Computed values

w-GaN(0001) capacitor (Rh(111) electrodes, shorted, V = 0), 8 cation planes thick, fcc Rh strained to fit the film, abrupt single-domain model
functional: PBEsol with a finer k-mesh on r2SCAN+rVV10 geometries
remark: the same calculation in HSE06 missed its lab check; in GaN, electron barriers came out too high and hole barriers too low
electron barrier (interface that the polarization points away from): 0.98 eV
electron barrier (interface that the polarization points toward): 1.15 eV
hole barrier (interface that the polarization points away from): 0.92 eV
hole barrier (interface that the polarization points toward): 0.75 eV

tetragonal-phase (P4mm) BaTiO<sub>3</sub>(001) with SrO-terminated SrRuO<sub>3</sub>(001) top and bottom contacts shorted together, 17 cation planes thick, ending in TiO2, cubic perovskite SrRuO3 strained to fit the film, abrupt single-domain model, with Zr in place of all the outermost cations at its top interface, polarized away from the top interface
functional: PBEsol with a finer k-mesh on r2SCAN+rVV10 geometries
remark: the same calculation in HSE06 missed its lab check; a band edge is near the Fermi level in r2SCAN+rVV10, so carriers may spill into the film
electron barrier (interface that the polarization points away from): 0.63 eV
electron barrier (interface that the polarization points toward): 0.10 eV
hole barrier (interface that the polarization points away from): 1.18 eV
hole barrier (interface that the polarization points toward): 1.71 eV

short-circuited Ni(111)/ZrO<sub>2</sub>(111)/Ni(111) capacitor with the film in the ferroelectric Pca2_1 phase, 6 cation planes thick, fcc Ni strained to fit the film, abrupt single-domain model, polarization counted from cubic fluorite
functional: r2SCAN+rVV10
remark: the same calculation in HSE06 missed its lab check
electron barrier (interface that the polarization points away from): 1.38 eV
electron barrier (interface that the polarization points toward): 1.49 eV
hole barrier (interface that the polarization points away from): 3.00 eV
hole barrier (interface that the polarization points toward): 2.89 eV

a shorted capacitor of tetragonal (P4mm) BaTiO3 (001) between V(001) electrodes, 17 cation planes thick, ending in TiO2, bcc V strained to fit the film, abrupt single-domain model
functional: PBEsol with a finer k-mesh on r2SCAN+rVV10 geometries
remark: the same calculation in HSE06 missed its lab check; the electrode is strained by up to 5.9%; carriers spilled into the film in r2SCAN+rVV10, so barriers and fields reflect a pinned band edge, not the interface
electron barrier (interface that the polarization points away from): 0.04 eV
electron barrier (interface that the polarization points toward): -0.15 eV
hole barrier (interface that the polarization points away from): 1.77 eV
hole barrier (interface that the polarization points toward): 1.97 eV

a shorted capacitor of wurtzite Al0.67Sc0.33N (0001) on Ti-ended TiN(111) and under Ru(0001), 8 cation planes thick, ordered alloy with zigzag chains of the rarer cation, rock-salt TiN and hcp Ru strained to fit the film, abrupt single-domain model, polarized toward the top interface
functional: LDA on r2SCAN+rVV10 geometries
remark: the same calculation in HSE06 missed its lab check; the bottom electrode is strained by up to 5.6%
electron barrier (interface that the polarization points away from): 0.49 eV
electron barrier (interface that the polarization points toward): 1.32 eV
hole barrier (interface that the polarization points away from): 2.33 eV
hole barrier (interface that the polarization points toward): 1.51 eV

(0001)-oriented wurtzite GaN between short-circuited tantalum-terminated TaC(111) electrodes, 8 cation planes thick, rock-salt TaC strained to fit the film, single domain
functional: LDA on r2SCAN+rVV10 geometries
remark: the same calculation in HSE06 missed its lab check; an interface reacted; a band edge is near the Fermi level in r2SCAN+rVV10, so carriers may spill into the film; in GaN, electron barriers came out too high and hole barriers too low
electron barrier (interface that the polarization points away from): 0.39 eV
electron barrier (interface that the polarization points toward): -0.02 eV
hole barrier (interface that the polarization points away from): 1.59 eV
hole barrier (interface that the polarization points toward): 1.99 eV

tetragonal (P4mm) BaTiO<sub>3</sub>(001) sandwiched between short-circuited Au(001) electrodes, 16 cation planes thick, ending in TiO2 below and BaO above, fcc Au strained to fit the film, abrupt single-domain model, polarized toward the top interface, reached by spontaneous reversal from the opposite polarity
functional: r2SCAN+rVV10
remark: the same calculation in HSE06 missed its lab check; sensitive to the k-mesh; a band edge is near the Fermi level in r2SCAN+rVV10, so carriers may spill into the film
electron barrier (interface that the polarization points away from): 0.20 eV
electron barrier (interface that the polarization points toward): 0.39 eV
hole barrier (interface that the polarization points away from): 2.03 eV
hole barrier (interface that the polarization points toward): 1.84 eV

polar Pca2_1 Hf<sub>0.5</sub>Zr<sub>0.5</sub>O<sub>2</sub>(111) slab between the (0001) faces of two ruthenium electrodes shorted together, 6 cation planes thick, ordered alloy, hcp Ru strained to fit the film, abrupt single-domain model, polarization counted from cubic fluorite, with 1/4 O added for each outermost cation at its top interface, polarized away from the top interface
functional: RPBE on r2SCAN+rVV10 geometries
remark: the same calculation in HSE06 missed its lab check
electron barrier (interface that the polarization points away from): 1.70 eV
electron barrier (interface that the polarization points toward): 1.83 eV
hole barrier (interface that the polarization points away from): 2.42 eV
hole barrier (interface that the polarization points toward): 2.29 eV

shorted capacitor of monoclinic (P21/c) ZrO2 (001) between Si-ended CoSi2(001) electrodes, 8 cation planes thick, clamped to the polar phase's lattice, twofold axis a along the polar phase's long axis, fluorite-type CoSi2 strained to fit the film, abrupt single-domain model
functional: PBEsol with a finer k-mesh on r2SCAN+rVV10 geometries
remark: the same calculation in HSE06 missed its lab check
electron barrier (mean of both interfaces): 0.47 eV
hole barrier (mean of both interfaces): 3.22 eV

a shorted capacitor of tetragonal (P4mm) BaTiO3 (001) between Ru-ended RuAl(001) electrodes, 16 cation planes thick, ending in TiO2 below and BaO above, CsCl-type RuAl strained to fit the film, abrupt single-domain model, polarized away from the top interface
functional: PBEsol on r2SCAN+rVV10 geometries
remark: the same calculation in HSE06 missed its lab check; the electrode is strained by up to 5.9%; carriers spilled into the film in r2SCAN+rVV10, so barriers and fields reflect a pinned band edge, not the interface
electron barrier (interface that the polarization points away from): -0.12 eV
electron barrier (interface that the polarization points toward): -0.09 eV
hole barrier (interface that the polarization points away from): 1.95 eV
hole barrier (interface that the polarization points toward): 1.92 eV

short-circuited TiN(111)/Hf<sub>0.5</sub>Zr<sub>0.5</sub>O<sub>2</sub>(001)/TiN(111) capacitor with a polar Pca2_1 film and Ti-terminated electrodes, 8 cation planes thick, ordered alloy, rock-salt TiN strained to fit the film, abrupt single-domain model, polarization counted from cubic fluorite, with 1/6 O added for each outermost cation at its top interface, polarized toward the top interface
functional: TASK on r2SCAN+rVV10 geometries
remark: the same calculation in HSE06 missed its lab check; sensitive to spin
electron barrier (interface that the polarization points away from): 1.10 eV
electron barrier (interface that the polarization points toward): 1.02 eV
hole barrier (interface that the polarization points away from): 4.23 eV
hole barrier (interface that the polarization points toward): 4.31 eV

polar Pca2_1 Hf<sub>0.5</sub>Zr<sub>0.5</sub>O<sub>2</sub>(001) slab between the (110) faces of two tungsten electrodes shorted together, 8 cation planes thick, ordered alloy, bcc W strained to fit the film, abrupt single-domain model, polarization counted from cubic fluorite, with 1/2 O added for each outermost cation at its top interface, polarized toward the top interface
functional: PBEsol with a finer k-mesh on r2SCAN+rVV10 geometries
remark: the same calculation in HSE06 missed its lab check
electron barrier (interface that the polarization points away from): 1.32 eV
electron barrier (interface that the polarization points toward): 1.20 eV
hole barrier (interface that the polarization points away from): 2.72 eV
hole barrier (interface that the polarization points toward): 2.85 eV

a shorted capacitor of tetragonal (P4mm) PbTiO3 (001) between VN(001) electrodes, 17 cation planes thick, ending in PbO, rock-salt VN strained to fit the film, abrupt single-domain model
functional: r2SCAN+rVV10
remark: the same calculation in HSE06 missed its lab check; the electrode is strained by up to 5.3%; carriers spilled into the film in r2SCAN+rVV10, so barriers and fields reflect a pinned band edge, not the interface
electron barrier (interface that the polarization points away from): -0.10 eV
electron barrier (interface that the polarization points toward): -0.03 eV
hole barrier (interface that the polarization points away from): 2.16 eV
hole barrier (interface that the polarization points toward): 2.08 eV

polar Pca2_1 Hf<sub>0.5</sub>Zr<sub>0.5</sub>O<sub>2</sub>(001) slab between the (110) faces of two molybdenum electrodes shorted together, 8 cation planes thick, ordered alloy, bcc Mo strained to fit the film, abrupt single-domain model, polarization counted from cubic fluorite, with 1/2 N added for each outermost cation at its top interface, polarized away from the top interface
functional: LDA on r2SCAN+rVV10 geometries
remark: the same calculation in HSE06 missed its lab check
electron barrier (interface that the polarization points away from): 1.22 eV
electron barrier (interface that the polarization points toward): 1.22 eV
hole barrier (interface that the polarization points away from): 2.77 eV
hole barrier (interface that the polarization points toward): 2.77 eV

t-KNbO<sub>3</sub>(001) (space group P4mm) between Ru-terminated RuAl(001) electrodes in short circuit, 17 cation planes thick, ending in NbO2, CsCl-type RuAl strained to fit the film, abrupt single-domain model
functional: HSE06 band edges on the r2SCAN+rVV10 line-up
remark: this method missed its lab check; the electrode is strained by up to 5.8%; sensitive to the k-mesh; carriers spilled into the film in r2SCAN+rVV10, so barriers and fields reflect a pinned band edge, not the interface
electron barrier (interface that the polarization points away from): 0.72 eV
electron barrier (interface that the polarization points toward): -0.16 eV
hole barrier (interface that the polarization points away from): 2.18 eV
hole barrier (interface that the polarization points toward): 3.07 eV

tetragonal (P4mm) PbZr<sub>0.5</sub>Ti<sub>0.5</sub>O<sub>3</sub>(001) sandwiched between short-circuited Ag(001) electrodes, 17 cation planes thick, ending in (Zr,Ti)O2, ordered alloy, fcc Ag strained to fit the film, abrupt single-domain model
functional: PBEsol with a finer k-mesh on r2SCAN+rVV10 geometries
remark: the same calculation in HSE06 missed its lab check; sensitive to the k-mesh; a band edge is near the Fermi level in r2SCAN+rVV10, so carriers may spill into the film
electron barrier (interface that the polarization points away from): 1.48 eV
electron barrier (interface that the polarization points toward): 0.04 eV
hole barrier (interface that the polarization points away from): 0.93 eV
hole barrier (interface that the polarization points toward): 2.38 eV